DFT results

When a freestanding ZrO2 membrane with (110) faces and 6 cation layers, derived from the tetragonal P42/nmc polymorph (indexed on a 3.6 × 3.6 × 5.2 Å cell, with 1 × (O replaced by NH) on each face per 26 Å² cell) is calculated with r2SCAN+rVV10 (remark: not checked against measurements; it may have no barrier to the lower form; only metastable), the mean metal–ligand bond distance ⟨d⟩ in metal layer 1 numbered from the surface and averaged over the two faces is 2.111 Å, the mean metal–ligand bond distance ⟨d⟩ in metal layer 2 numbered from the surface and averaged over the two faces is 2.157 Å and the mean metal–ligand bond distance ⟨d⟩ in metal layer 3 numbered from the surface and averaged over the two faces is 2.154 Å.
When a freestanding (111)-oriented Hf0.5Zr0.5O2 thin film 2 cation layers thick, cut from the ferroelectric orthorhombic Pca2_1 phase (polar axis c, Hf and Zr in alternate planes, with 4 H2O taken up on each face and 1 × (H⁺ taken off on the positive face and H⁺ added on the negative face) per 45 Å² cell) is calculated with r2SCAN+rVV10 (remark: not checked against measurements), the mean metal–ligand bond distance ⟨d⟩ in metal layer 1 numbered from the positive polar face is 2.146 Å and the mean metal–ligand bond distance ⟨d⟩ in metal layer 2 numbered from the positive polar face is 2.139 Å.
When a freestanding (111)-oriented HfO2 thin film 2 cation layers thick, cut from the ferroelectric orthorhombic Pca2_1 phase (polar axis c, with 4 × (O replaced by 2 F) on each face per 45 Å² cell, faces named by its polarization as cut) is calculated with r2SCAN+rVV10 (remark: not checked against measurements; the film left that phase as it relaxed, and what it became depends on the search; the phase may yet survive in DFT), the mean metal–ligand bond distance ⟨d⟩ in metal layer 1 numbered from the positive polar face is 2.107 Å and the mean metal–ligand bond distance ⟨d⟩ in metal layer 2 numbered from the positive polar face is 2.088 Å.